r2SCAN+rVV10 run on KSbS₂ (R3̄m, rhombohedral) finished: density = 3.64 g/cm^3, energy above the convex hull of competing phases = 64 meV atom⁻¹, cohesive energy per atom = 3.27 eV atom⁻¹; vs experiment: KSbS2 (monoclinic, C2/c): density 3.26 g/cm³ (X-ray density)
HSE06 run on Ba2SbI (Fd-3m) finished: theoretical lowest direct bandgap = 1.50 eV
r2SCAN+rVV10 run on CuSbF₆ (R3̄, rhombohedral) finished: average volume per atom = 13.4 Å³/atom
a learned potential, on a structure that the potential relaxed and DFT didn't run on SrFe₂SbO₆ (P6₃22, hexagonal) finished: mean atomic volume of the structure optimised with a machine-learned potential and not with DFT = 13.86 Å³/atom, MLIP formation energy (MLIP-relaxed structure, no DFT relaxation) = -2.001 eV atom⁻¹, machine-learned force field energy above the hull of competing phases (MLFF-optimised geometry, not optimised by DFT) = 95 meV atom⁻¹
r²SCAN run on Cs₂KU₂Si₄O₁₄ (Cmmm, orthorhombic) finished: heat of formation = -3.07 eV atom⁻¹
r²SCAN run on Rb₅Tl₂In₂I₉ (P3̄m1, trigonal) finished: net spin moment = 0.00 Bohr magnetons per atom
r2SCAN+rVV10 run on TiCl₃ (P3̄1c, trigonal) finished: net spin moment = 0.25 Bohr magnetons per atom
r2SCANh run on InAsO4 (Cmcm) finished: heat of formation = -1.60 eV atom⁻¹; vs experiment: InAsO4 (phase not stated): formation enthalpy -233.8 kcal/mol, or -1.69 eV/atom (298 K)
GGA-PBE run on Cr₂PSe₃Cl₃ (Cc, monoclinic) finished: average volume per atom = 24.5 Å³/atom
r²SCAN run on CdSnP₂ chalcopyrite finished: density = 4.77 g/cm^3, energy above the convex hull of competing phases = -26 meV atom⁻¹, cohesive energy per atom = 2.95 eV atom⁻¹; vs experiment: density 4.853 g/cm³ (chalcopyrite, X-ray)
r²SCAN run on LaYOs₄P₄ (Cmmm, orthorhombic) finished: heat of formation = -0.83 eV atom⁻¹
HSE06 run on Na₅AuSb₂ (R3̄m, rhombohedral) finished: theoretical energy gap = 0.71 eV
r²SCAN run on EuYBrF4 (P4/nmm) (remark: the magnetic order is undecided) finished: largest local moment = 6.77 μB, saturation magnetisation μ_0M_s = 0.63 T, energy advantage of parallel spin alignment over the best alternative arrangement = 0.0 meV per magnetic atom
GGA-PBE run on PbMnO3 (P63/mmc) finished: net spin moment = 0.00 Bohr magnetons per atom
r²SCAN run on Fe5CoGa2 (Amm2) finished: theoretical energy gap = 0.00 eV
r²SCAN run on RbPt3Hg4Bi (P6/mmm) finished: net spin moment = 0.00 Bohr magnetons per atom
r²SCAN run on SrHgGa (P6₃/mmc, hexagonal) finished: average volume per atom = 26.7 Å³/atom
r2SCANh run on BaLu₂ZnO₅ (Immm, orthorhombic) finished: theoretical energy gap = 3.64 eV
r2SCAN+U run on ZnNiF6 (R-3) finished: average volume per atom = 11.1 Å³/atom
r²SCAN run on FeGaS₃ (P6₃mc, hexagonal) finished: net spin moment = 0.00 Bohr magnetons per atom
r²SCAN run on ZrTaN₃ (Cmcm, orthorhombic) finished: average volume per atom = 11.2 Å³/atom
HSE06 run on Na2TaNbO6 (P21) finished: theoretical lowest direct bandgap = 3.92 eV
GGA-PBEsol run on CaGeOsO₅ (C2/c, monoclinic) finished: average volume per atom = 12.3 Å³/atom
r²SCAN run on Ba₇Ir₄ (I4̄3m, cubic) finished: largest local moment = 0.10 μB, saturation magnetisation μ_0M_s = 0.02 T, magnitude of the spin polarization at the Fermi level = 30 %, energy advantage of parallel spin alignment over the best alternative arrangement = 1 meV per magnetic atom